Simulation summary

## amorphous Zn$_{0.6}$Ga$_{0.22}$Hf$_{0.18}$O$_x$
r2SCAN+rVV10 results
remark: a learned potential made the glass
density: 6.437 g/cm³
Young's modulus: 108 GPa
mean coordination of the cations: 4.70
mean bond length: 1.996 Å
formation energy: -2.16 eV/atom

## amorphous SiMgO$_x$ (Si:Mg = 94:6)
r2SCAN+rVV10 results
remark: a learned potential made the glass
density: 2.193 g/cm³
Young's modulus: 65.5 GPa
mean coordination of the cations: 4.00
mean bond length: 1.641 Å
formation energy: -2.96 eV/atom